DFT results

Crystal; Symmetry; System; Theory; Remark; Result; measured
SrFe₂O₃; Cmmm, #65; -; GGA-PBEsol; -; volume 12.7 Å³ per atom; -
Co₂Pt₃Ni; C2/m, #12; -; EAM (force field); -; lowest optical phonon at the zone centre (negative if imaginary) 67.66 cm⁻¹; -
dhcp Co (0001) surface; -; 14.1 Å slab; GGA-PBE; -; "density of states within about 0.2 eV of the Fermi level 0.897 states/eV per atom; spin polarisation near the Fermi level -64.89 %; largest spin moment on one atom 1.761 μB"; -
Cs₂Pt₃S₂Se₂; Fmm2, #42; -; r²SCAN; doubtful; mean electron mass 0.98 electron masses; -
PbSi5; P3m1; (11-20) surface, 6.0 Å film; PET-OMAD-S (machine-learned potential); -; surface energy 0.88 J/m²; -
MoFeP; Pnma; (010) surface, 5.5 Å film; optB88-vdW; doubtful; work function 4.49 eV; -
Ga₂AlAs₃ (010) surface; Imm2, #44; 12.2 Å slab; vdW-DF-C09; -; theoretical band gap 1.00 eV; -
InGaSc2Al4O12; P-1; -; RPBE; doubtful: it includes the strain energy of another functional's geometry; energy of mixing from InScAl2O6 and GaScAl2O6 in the P21/c structure 7.713 meV/atom; -
alpha-cristobalite SiO2; P41212; (001) surface, 8.9 Å film; GGA-PBEsol; -; ionization potential 7.79 eV; SiO2 (amorphous): ionisation energy 9.4 eV
Si3GeO8; P1; neutral O vacancy (site 2 of 8), 24-atom cell, from the pure elements; r²SCAN+rVV10; -; defect formation energy 4.42 eV; -
Zr₃N₂; C2/m, #12; -; rSCAN; -; density of states within about 0.4 eV of the Fermi level 0.443 states/eV per atom; -
Fe₂CoNi (010) surface; Cm, #8; 6.3 Å slab; SevenNet-0 (machine-learned potential); -; surface energy 2.37 J/m²; -
Ti₄CN (100) surface; I-4m2, #119; 4.2 Å slab; r²SCAN; doubtful: it includes the strain energy of another functional's geometry; surface energy 1.96 J/m²; -
Ti₂CN; R-3m, #166; neutral C-site vacancy (VC), 32-atom supercell, referenced to the pure elements; LDA; -; defect formation energy 0.98 eV; -
BiSbTe₃; R3m, #160; sheet, layer count 2; PBE+D3(BJ); doubtful; electron affinity 4.40 eV; -
MnZn₅O₆; P3m1, #156; -; GGA-PBE; -; "lattice constant a 3.299 Å; lattice constant c 15.96 Å"; -
TiCrO₄ (010) surface; Cmmm, #65; 9.7 Å slab; GGA-PBE; -; "density of states within about 0.2 eV of the Fermi level 0.331 states/eV per atom; spin polarisation near the Fermi level 100 %; largest spin moment on one atom 2.411 μB"; -
InBi (100) surface; P4/nmm, #129; 12.4 Å slab; GGA-PBE; -; "mean distance to the nearest neighbour 3.217 Å; distance between the film's outermost nuclei 9.937 Å; shortest distance between two atoms 3.165 Å"; -
TiTaSi4; Amm2; (010) surface, 3.5 Å film; PW91; -; work function 4.69 eV; -
alpha-Li₂O (111) surface; -; 7.9 Å slab; RPBE; doubtful; theoretical smallest direct gap 3.481 eV; -
RuS2; Pnnm; (001) surface, 19.8 Å film; r²SCAN; -; "mean distance to the nearest neighbour 2.247 Å; distance between the film's outermost nuclei 17.98 Å; shortest distance between two atoms 2.152 Å"; -
In₂Ga₃N₅; C2, #5; neutral N-site vacancy (VN) (site 1 of 3), 30-atom supercell, referenced to the pure elements; GGA-PBE; doubtful: it includes the strain energy of another functional's geometry; defect formation energy 2.55 eV; -
CdHg₂S₃ (11-20) surface; P3m1, #156; 6.2 Å slab; GGA-PBE; doubtful: it includes the strain energy of another functional's geometry; surface energy 0.25 J/m²; -
InGaAsSb; R3m; (11-20) surface, 4.4 Å film; GGA-PBE; -; surface energy 0.26 J/m²; -